{"compound": "alpha-diplatinum silicide", "system": "biaxially strained by +3% in the (001) plane, cell otherwise fixed", "method": "r2SCAN", "remark": "without LO-TO splitting", "top optical phonon [cm⁻¹]": 283}